fluorinated monoclinic HfO2(-111), with 18.3 F per nm², surface F atom (bonded to 2 Hf, and to Zr of the adsorbate; 0.4 Å below the adsorbate-free surface's top heavy atom; F-Hf 2.13 to 2.18 Å, F-adsorbate Zr 2.26 Å) beside intact adsorbed Zr(NMe2)4, coverage 0.76 per nm²; PBEsol ΔSCF on r²SCAN+rVV10 geometries (remark: its lab check passed, but had no case like this; the surface is metastable, as it has a lower form; a bond of the surface opens); F 1s core-level binding energy (CLBE, from the surface's pre-adsorption vacuum level, aligned to one measured peak): 693.14 eV